formula  system  functional  remark  TS bond length of the reacting H–C pair [Å]  TS bond length of the reacting La–N pair [Å]  TS bond length of the reacting N–H pair [Å]  shortest reacting La–C bond distance in the transition-state structure, of 5 [Å]  TS La–C distance (reacting, longest of 5) [Å]
amorphous HfO<sub>2</sub> with 6.7 OH per 100 Å² of surface  reaction [C6H5N]H* + LaCp3 → [C6H5N]La(C5H5)2* + CpH (LaCp3 = tris(cyclopentadienyl)lanthanum) at a full inhibitor layer of aniline (bound by aniline + OH* → C6H6N* + H2O; 4.2 per nm²), less one molecule per cell,, A = 1.19 nm² per cell  r2SCAN+rVV10  one patch of a glass that a learned potential made  1.20  2.75  1.70  2.96  3.19